{"formula": "pristine (0001) facet of α-phase Al₂O₃", "case": "surface Al atom (bonded to 3 O, and to F of the adsorbate; 0.7 Å above the adsorbate-free surface's top heavy atom) beside reacted NF3 (split into NO (with O from the slab, with no bond to the surface) and 3 × F (on Al)), coverage 0.73 per nm²", "xc": "r2SCAN ΔSCF on r2SCAN+rVV10 geometries", "remark": "its lab check passed, but had no case like this; other products may be lower", "XPS chemical shift of Al 2p3/2 from the substrate component [eV]": 0.25, "Al 2p3/2 initial-state shift vs. the substrate line [eV]": -0.44, "final-state contribution to the Al 2p3/2 core-level shift relative to the substrate peak [eV]": 0.69}